* orthorhombic ZnCd₂S₃ in No. 36: DFT-PBEsol mean electronic relative permittivity 6.197, long-wavelength refractive index (mean over directions) 2.489
* orthorhombic Li₃CoO₄ in No. 65: DFT (LDA) (remark: not the ground state) net magnetic moment 0.24 μB per atom
* cubic rubidium hexafluorotantalate in No. 225, +1% uniaxial deformation along [001]: DFT-r2SCAN (remark: without LO-TO splitting) highest zone-center phonon frequency 691 cm⁻¹
* orthorhombic HfNbW₂C₄ in No. 65: PET-MAD-S 1.6 (machine-learned potential) shear modulus (Hill average) 148.2 GPa, Young's modulus (Hill average) 379.4 GPa, Poisson's ratio (Hill average) 0.280, longitudinal speed of sound in a polycrystal 6.105 km/s, transverse speed of sound in a polycrystal 3.374 km/s, elastic Debye temperature 503.9 K
* tetragonal Mg₂ZnO₃ in No. 139, -1.6% uniaxial deformation along [001]: rigid-ion Morse (force field) volume 9.3 Å³ per atom
* Sc2B in P-3m1, on the lattice of Sc2C: optPBE-vdW lowest optical phonon at the zone centre (negative if imaginary) 169.1 cm⁻¹
* hexagonal cadmium selenide, -1.5% biaxial (0001) strain at constant perpendicular cell length: DFT-PBEsol computed band gap 0.57 eV [measured: unstrained CdSe (P63mc): band gap = 1.74 eV (300 K)]
* orthorhombic HgSn₃Te₃Se in No. 38: DFT-PBEsol (remark: without LO-TO splitting) highest zone-center phonon frequency 138 cm⁻¹
* rhombohedral SiGe₃ in No. 160, -3% (0001) biaxial strain: rev-vdW-DF2 computed smallest direct gap 0.449 eV
* trigonal tellurium disulfide in No. 164: rev-vdW-DF2 volume 24.4 Å³ per atom
* tetragonal copper germanide in No. 139: WC computed band gap 0.00 eV
* trigonal LaIrPoO₆ in No. 149: DFT-HSE06 formation energy -1.54 eV per atom
* orthorhombic K₂Tl₂Se₃S in No. 42: PET-OMAD-S (machine-learned potential) shear modulus (Hill average) 10.46 GPa, Young's modulus (Hill average) 27.04 GPa, highest zone-centre vibration of the computed cell 255.7 cm⁻¹, energy of mixing from KTlSe2 and KTlS2 in the I4/mcm structure 3.664 meV/atom, Poisson's ratio (Hill average) 0.293, longitudinal speed of sound in a polycrystal 2.510 km/s
* Y3AlN in Pm-3m, +1.6% biaxial strain in the (111) plane, other dimensions held: DFT-HSE06 density of states within about 0.2 eV of the Fermi level 0.367 states/eV per atom, energy relative to the unstrained cell 7.847 meV/atom, mean in-plane stress, positive in tension 3.506 GPa
* monoclinic LaHTeS in No. 6: DFT-PBEsol bulk modulus 32 GPa
* hexagonal YPd₂Al₃ in No. 191: PET-OMat-S (machine-learned potential) bulk modulus 113 GPa